When a (001)-oriented surface of monoclinic Co2Cu [P2/m, No. 10] (6.2 Å thick) is calculated with DFT-PBE, the DOS within ~0.2 eV of E_F is 0.976 states/eV per atom, the electron spin polarization in an energy window around E_F is -65.50 % and the largest local spin magnetic moment μ_spin is 1.791 μ_B.

We ran RPBE on the (010) surface of CoFe [Cmmm] (12.0 Å film) and found that its DOS within ~0.2 eV of E_F is 0.855 states/eV per atom, its electron spin polarization in an energy window around E_F is -62.62 % and its largest local spin magnetic moment μ_spin is 2.869 μ_B.

We ran DFT-r2SCAN on monoclinic CuAl4 [C2/m, No. 12] and found that its DOS within ~0.2 eV of E_F is 0.337 states/eV per atom.

When the (010) surface of TiMo3N2 [Imm2] (8.4 Å film) is calculated with DFT-r2SCAN, the DOS within ~0.2 eV of E_F is 0.549 states/eV per atom.

We ran DFT-PBE on a (11-20)-oriented surface of rhombohedral LaNi2Si [R-3m, No. 166] (8.0 Å thick) and found that its DOS within ~0.2 eV of E_F is 0.809 states/eV per atom.

We ran DFT-PBE on CsCl-type MnRh and found that its DOS within ~0.2 eV of E_F is 0.801 states/eV per atom, its electron spin polarization in an energy window around E_F is 77.97 % and its largest local spin magnetic moment μ_spin is 3.425 μ_B. Experiment gives MnRh (tetragonal CuAu (L1_0) type, P4/mmm) an ordered moment of 2.3 μB (for Mn, 77 K, neutron diffraction).

When a (111)-oriented surface of bcc Fe [Im-3m, No. 229] (8.9 Å thick) is calculated with AM05, the DOS within ~0.2 eV of E_F is 1.248 states/eV per atom, the electron spin polarization in an energy window around E_F is 10.52 % and the largest local spin magnetic moment μ_spin is 2.907 μ_B.

We ran DFT (LDA) on a (11-20)-oriented surface of hexagonal MgTiB4 [P6/mmm, No. 191] (6.0 Å thick) and found that its DOS within ~0.2 eV of E_F is 0.439 states/eV per atom.

When a (100)-oriented surface of tetragonal WGe2 [I4/mmm, No. 139] (6.7 Å thick) is calculated with optB86b-vdW, the DOS within ~0.2 eV of E_F is 0.761 states/eV per atom.

When a 2D sheet of orthorhombic NbMoSe4 [Pmma, No. 51] (2-layer slab) is calculated with PBE+D3(BJ), the DOS within ~0.2 eV of E_F is 0.670 states/eV per atom.

We ran DFT-r2SCAN on a (010)-oriented surface of orthorhombic NiSi [Pmmn, No. 59] (6.5 Å thick) and found that its DOS within ~0.2 eV of E_F is 0.324 states/eV per atom.

When a (11-20)-oriented surface of hexagonal ZrTiN2 [P-6m2, No. 187] (6.1 Å thick) is calculated with DFT (LDA), the DOS within ~0.2 eV of E_F is 0.540 states/eV per atom.

When a (110)-oriented surface of bcc Li (14.6 Å thick) is calculated with DFT-r2SCAN, the DOS within ~0.2 eV of E_F is 0.462 states/eV per atom.

When the (100) surface of tetragonal LaC2 [I4/mmm] (7.8 Å film) is calculated with DFT-PBE, the DOS within ~0.2 eV of E_F is 0.335 states/eV per atom.

We ran DFT-r2SCAN on a (110)-oriented surface of cubic CoCuAl [F-43m, No. 216] (7.9 Å thick) (remark: doubtful: the cells may differ in a second way, such as a distortion that only some of them made, so their differences needn't come from the stated change) and found that its DOS within ~0.2 eV of E_F is 0.453 states/eV per atom, its electron spin polarization in an energy window around E_F is -37.61 % and its largest local spin magnetic moment μ_spin is 1.840 μ_B.

We ran DFT-PBE on a (10-10)-oriented surface of hexagonal CaGa2 [P63/mmc, No. 194] (7.8 Å thick) and found that its DOS within ~0.2 eV of E_F is 0.740 states/eV per atom.

We ran DFT-PBEsol on a (010)-oriented surface of orthorhombic HfTi3N2 [Amm2, No. 38] (13.9 Å thick) and found that its DOS within ~0.2 eV of E_F is 0.691 states/eV per atom.

We ran DFT (LDA) on hexagonal TaSe2 [P63/mmc, No. 194] and found that its DOS within ~0.2 eV of E_F is 0.835 states/eV per atom.

When a (100)-oriented surface of orthorhombic In2BSb3 [Imm2, No. 44] (6.3 Å thick) is calculated with DFT-PBEsol, the DOS within ~0.2 eV of E_F is 0.265 states/eV per atom.

We ran DFT-PBEsol on a (001)-oriented surface of monoclinic Co3NiSi4 [P21, No. 4] (8.9 Å thick) and found that its DOS within ~0.2 eV of E_F is 0.500 states/eV per atom.

When a (11-20)-oriented surface of rhombohedral TiCrC2 [R-3m, No. 166] (8.8 Å thick) is calculated with DFT-PBEsol, the DOS within ~0.2 eV of E_F is 0.469 states/eV per atom.

When a (100)-oriented surface of orthorhombic CoNi2Si6 [Immm, No. 71] (7.6 Å thick) is calculated with DFT-PBEsol (remark: doubtful), the DOS within ~0.2 eV of E_F is 0.236 states/eV per atom.

We ran DFT-PBEsol on a (010)-oriented surface of orthorhombic PtPdSi2 [Pmc21, No. 26] (18.2 Å thick) and found that its DOS within ~0.2 eV of E_F is 0.434 states/eV per atom.

When a (110)-oriented surface of tetragonal TiCu2Al [P4mm, No. 99] (6.2 Å thick) is calculated with DFT-PBEsol, the DOS within ~0.2 eV of E_F is 0.792 states/eV per atom.